Computed values

We ran DFT-PBEsol on the [1̄21̄0] step on the (101̄0) surface of hexagonal Ru (space group P6₃/mmc) (one-layer step derived from non-reconstructed vicinal (404̄1), 16.9 Å terraces capped by a narrowly spaced plane pair, second most energetically favorable edge termination at the PBEsol level, its lowest-coordination site being Ru with 6 nearest neighbors, results for the Ru atom having 6 neighbors inside a 3.15 Å radius) and found that its outward displacement from the bulk site (normal to the vicinal surface) is -0.24 Å, its mean change in its bond lengths from the bulk is -4.0 % and its centre of its occupied d states (relative to the Fermi level) is -2.46 eV. We ran DFT-PBEsol on the step along [001] on the (110) surface of NiAl (space group Pm-3m) (unreconstructed, one layer high, from the vicinal (320) surface with terraces 10.1 Å wide, second lowest-energy edge termination in PBEsol at midway chemical potentials, whose least coordinated atom is Ni with 8 neighbours, with 0.5 fewer Al atoms per period than the crystal and its terraces would have, for the Ni atom with 11 neighbours within 2.98 Å) and found that its outward displacement from the bulk site (normal to the vicinal surface) is -0.01 Å, its mean change in its bond lengths from the bulk is -0.4 % and its centre of its occupied d states (relative to the Fermi level) is -1.94 eV. We ran DFT-PBEsol on B-steps, running along a close-packed direction with triangular microfacets, on the (111) surface of CoSi₂ (fluorite-type, no reconstruction, one-trilayer-high step from the (553) vicinal surface, 14.1 Å wide terraces with full Si-Co-Si termination, edge termination ranked third in stability by PBEsol at the midpoint of the chemical potential range, minimum coordination number 4 (on Co), Si-deficient by 1 atom per period with respect to the crystal and its terraces, at the Co site with coordination number 6 within 2.76 Å) and found that its outward displacement from the bulk site (normal to the vicinal surface) is 0.02 Å, its mean change in its bond lengths from the bulk is 0.3 % and its centre of its occupied d states (relative to the Fermi level) is -1.95 eV. When the [11̄2] step on the (110) surface of cubic Cu (space group Fm3̄m) (stepped (13 11 1̄) face without reconstruction, monolayer steps, 12.4 Å terrace width, mean of the 11-coordinate Cu atoms counting bonds up to 3.03 Å) is calculated with DFT-PBEsol, the outward displacement from the bulk site (normal to the vicinal surface) is 0.04 Å, the mean change in its bond lengths from the bulk is -0.4 % and the centre of its occupied d states (relative to the Fermi level) is -2.81 eV. When the [11̄1] step on the (110) surface of cubic RuAl (space group Pm3̄m) (stepped (3 2 1̄) face without reconstruction, monolayer steps, 6.1 Å terrace width, 12-coordinate Ru atom counting bonds up to 3.09 Å) is calculated with DFT-PBEsol, the outward displacement from the bulk site (normal to the vicinal surface) is 0.13 Å, the mean change in its bond lengths from the bulk is 0.5 % and the centre of its occupied d states (relative to the Fermi level) is -2.16 eV. We ran DFT-PBEsol on the [11̄1] step on the (110) surface of cubic Mo (space group Im3̄m) (stepped (6 5 1̄) face without reconstruction, monolayer steps, 14.1 Å terrace width, 12-coordinate Mo atom counting bonds up to 3.25 Å) and found that its outward displacement from the bulk site (normal to the vicinal surface) is 0.05 Å, its mean change in its bond lengths from the bulk is -0.4 % and its centre of its occupied d states (relative to the Fermi level) is -2.53 eV. When the [010] step on the (100) surface of cubic TiN (space group Fm3̄m) (stepped (301) face without reconstruction, monolayer steps, 6.3 Å terrace width, mean of the 5-coordinate Ti atoms counting bonds up to 2.53 Å) is calculated with DFT-PBEsol, the outward displacement from the bulk site (normal to the vicinal surface) is -0.14 Å, the mean change in its bond lengths from the bulk is -2.0 % and the centre of its occupied d states (relative to the Fermi level) is -3.58 eV. We ran DFT (r2SCAN) on a (111)-oriented surface of tetragonal MoSi₂ (space group I4/mmm) (outermost Si atom of a relaxed 16.3 Å thick C11b slab, (1×1) surface unit cell, cleaved between layers 0.37 Å apart, silicon-terminated top and bottom) and found that its outward displacement from the bulk site is 0.09 Å, its lateral displacement from the bulk site is 0.30 Å, its Bader charge is -0.14 e and its shortest Si-Si distance is 2.374 Å. We ran DFT-PBEsol on the open ledge with line direction [112̄] on the (111)-oriented surface of cubic Ir (space group Fm3̄m) (stepped (132) face without reconstruction, monolayer steps, 5.4 Å terrace width, 9-coordinate Ir atom counting bonds up to 3.25 Å) and found that its outward displacement from the bulk site (normal to the vicinal surface) is -0.06 Å, its mean change in its bond lengths from the bulk is -1.4 % and its centre of its occupied d states (relative to the Fermi level) is -3.28 eV. We ran DFT-PBEsol on the open step along [11-2] on the (111) surface of Al3Sc (L12 structure, unreconstructed, one layer high, from the vicinal (243) surface with terraces 8.6 Å wide, lowest-energy edge termination in PBEsol at midway chemical potentials, whose least coordinated atom is Sc with 6 neighbours, with 0.33 more Sc atoms per period than the crystal and its terraces would have, for the Al atom with 6 neighbours within 3.46 Å) and found that its outward displacement from the bulk site (normal to the vicinal surface) is -0.16 Å and its mean change in its bond lengths from the bulk is -2.4 %. We ran DFT-PBEsol on the step along [010] on the (100) surface of Rh (space group Fm-3m) (unreconstructed, one layer high, from the vicinal (701) surface with terraces 13.2 Å wide, for the Rh atom with 6 neighbours within 3.20 Å) and found that its outward displacement from the bulk site (normal to the vicinal surface) is -0.14 Å, its mean change in its bond lengths from the bulk is -2.7 % and its centre of its occupied d states (relative to the Fermi level) is -2.18 eV. When a (210)-oriented surface of cubic Al (space group Fm3̄m) (16.1 Å slab model cleaved across an interlayer gap of 0.89 Å, relaxed with (1×1) periodicity, Al atom nearest the vacuum) is calculated with DFT (r2SCAN), the outward displacement from the bulk site is -0.10 Å, the lateral displacement from the bulk site is 0.02 Å, the Bader charge is -0.09 e and the shortest Al-Al distance is 2.72 Å. When the A step (close-packed, with a square microfacet) on the (111) surface of NiSi2 (fluorite structure, unreconstructed, terrace ending in a whole Si-Ni-Si layer, one layer high, from the vicinal (112) surface with terraces 8.8 Å wide, lowest-energy edge termination in PBEsol at midway chemical potentials, whose least coordinated atom is Si with 5 neighbours, stoichiometric, for the Si atom with 8 neighbours within 2.80 Å) is calculated with DFT-PBEsol, the outward displacement from the bulk site (normal to the vicinal surface) is 0.17 Å and the mean change in its bond lengths from the bulk is 1.5 %.